First-principles data

With hybrid DFT (HSE06), we obtain for HfZr5Fe8In2 (space group C2/m) a computed energy band gap of 0.00 eV.
Calculations on ordered Ba0.0625Sr0.9375 (space group P4/mmm, #123) with SG4 yield a density of states within about 0.4 eV of the Fermi energy of 1.393 states/eV per atom.